1. monoclinic Ba₂VO(PO₄)₂ in C2/c: r2SCAN+U stiffness coefficient c11 126 GPa, stiffness coefficient c12 35.7 GPa, stiffness coefficient c13 35.6 GPa, stiffness coefficient c22 91.4 GPa, stiffness coefficient c23 35.7 GPa, stiffness coefficient c33 98.4 GPa
2. monoclinic CsFeF₃ in C2/c: r2SCAN+U stiffness coefficient c11 91.0 GPa, stiffness coefficient c12 45.4 GPa, stiffness coefficient c13 41.0 GPa, stiffness coefficient c22 79.4 GPa, stiffness coefficient c23 39.6 GPa, stiffness coefficient c33 91.8 GPa
3. monoclinic Mg₅Ru in C2/m: r²SCAN stiffness coefficient c46 -2.7 GPa
4. monoclinic BaAu₂Al₂ in C2/c: r²SCAN stiffness coefficient c46 0.7 GPa